DFT results

Crystal & Space group & System & Functional & Remark & Result \\
\hline
substitutional hydrogen on an oxygen site, H_O, in amorphous indium gallium zinc oxide (In:Ga:Zn = 2:1:1) & - & mean over sites & r2SCAN & a learned potential made the glass; not checked against measurements; the RPA puts such levels lower in energy; some of its traps are shallow in r2SCAN, and may ionise in a larger cell & transition level below conduction band (+1/-1) -1.04 eV; transition level below conduction band (+1/-1, after any downhill hop at each charge) -1.14 eV \\
Pd_Ta substitutional defect in amorphous Ta50Si20N30 & - & mean over sites & r2SCAN & not checked against measurements; a learned potential made the glass; sites were chosen for an easy hop of the host's atom & binding energy to a neighbouring Ta vacancy (positive if they attract) 0.16 eV; barrier to hop into a neighbouring Ta vacancy 0.56 eV; activation energy of the vacancy hop relative to Ta's own (barrier difference less binding) -1.37 eV \\
the reaction CH3C(O)NCH2* + O* → CH3C(O)NCH* + OH* on Rh(111) & - & - & r2SCAN+rVV10//rev-vdW-DF2 & not checked against measurements; the slab's lower magnetic state isn't used & reaction energy (each species adsorbed separately) 0.30 eV \\
4H-SiC & P63mc & interstitial Co, net spin 2 μB at charge +1 and 1 μB at charge 0, in a metastable form at charge 0 & DD-r2SCAN & one charge is never the lowest (negative U); one vibration describes it poorly; such values missed their lab check & Huang Rhys factor (charge +1, from the geometry of charge 0) 42; effective phonon energy (charge +1, along the +1/0 configuration coordinate) 25 meV; effective phonon energy (charge 0, along the +1/0 configuration coordinate) 23 meV; emission width at 0 K (hole capture at charge 0) 0.30 eV \\
gaseous MoSF & - & name: fluorosulfidomolybdenum & binary-encounter-Bethe (BEB) theory on Hartree-Fock orbitals with an ωB97M-V threshold & not checked against measurements; Hartree-Fock's electronic state may differ from DFT's & total electron-impact ionization cross section at 10 eV 0.144 Å²; total electron-impact ionization cross section at 12 eV 0.520 Å²; total electron-impact ionization cross section at 15 eV 1.76 Å²; total electron-impact ionization cross section at 20 eV 3.73 Å²; total electron-impact ionization cross section at 30 eV 6.35 Å²; total electron-impact ionization cross section at 50 eV 8.36 Å² \\
gas-phase CO⁺ formation via e⁻ + Fe(CO)3(OH2) → Fe(CO)2(OH2) + CO⁺ + 2e⁻ & - & - & ωB97M-V//ωB97X-D3(BJ) & not checked against measurements; spin-contaminated & thermochemical threshold energy at 0 K 15.51 eV \\
otherwise clean InP(001)-2×4 with mixed dimers & - & reaction AsH2C(CH3)3(g) + CH3* → AsHC(CH3)3* + CH4(g) (exchange with a surface group; the molecule's H atom bonds to the surface group's C atom, and the rest of the molecule stays on the surface) at a surface In atom, a neighbouring P bears H, 2.77 nm² cell & transition-state theory on r2SCAN+rVV10 & not checked against measurements; a higher saddle may lie on the way; the barrier may be largely the molecule's release from another site & log10 of the rate constant of crossing the barrier in s⁻¹ (from the adsorbed state, 400 °C) -0.1; log10 of the rate constant of crossing the barrier in s⁻¹ (from the adsorbed state, 550 °C) 2.1; log10 of the rate constant of crossing the barrier in s⁻¹ (from the adsorbed state, 700 °C) 3.7 \\
dissociative electron attachment to gas-phase CHF2CF2CHF2 yielding CHF2CF2CF2⁻ + H & - & parent molecule: 1,1,2,2,3,3-hexafluoropropane & B2GP-PLYP-D3(BJ)//ωB97X-D3(BJ) & not checked against measurements & thermochemical threshold energy at 0 K 2.46 eV \\
dissociative attachment process e + MoF5Cl → F⁻ + MoF4Cl in the gas phase & - & - & ωB97M-V//ωB97X-D3(BJ) & not checked against measurements & thermochemical threshold energy at 0 K -0.13 eV \\
amorphous phase of In-Ga-Zn-O with 5:1:3 cation stoichiometry & - & In atom (bonded to 5 O; 2.70 Å from the defect) at an O vacancy (charge 0; the missing O was bonded to 3 In and 1 Zn; nearest metals In at 1.7 Å, In at 1.9 Å, Zn at 2.2 Å, In at 2.7 Å and In at 3.5 Å) & r2SCAN & such values missed their lab check, which had only other elements; a learned potential made the glass & quadrupole coupling C_Q of ¹¹⁵In 52 MHz; field-gradient asymmetry η 0.48 \\
wurtzite GaN & P63mc & interstitial Fe, in the lowest form on its migration path & DD-r2SCAN & the supercell may bias an open shell's anisotropy; not checked against measurements & lowest principal value of the elastic dipole (positive if it expands the crystal) (charge +2, Fermi level at the valence band top) 12.9 eV; middle principal value of the elastic dipole (positive if it expands the crystal) (charge +2, Fermi level at the valence band top) 19.6 eV; highest principal value of the elastic dipole (positive if it expands the crystal) (charge +2, Fermi level at the valence band top) 19.6 eV \\
SnO2 (P42/mnm) with Mo on 2.08% of the Sn sites (5.7×10²⁰ cm⁻³) & - & periodic array of neutral dopants, at the undoped r2SCAN lattice, no spin-orbit coupling & LAK on r2SCAN geometries & not checked against measurements & magnetic moment per dopant 1.97 μB; magnetic moment on Mo 1.68 μB; magnetic moment on Mo's neighbors 0.02 μB \\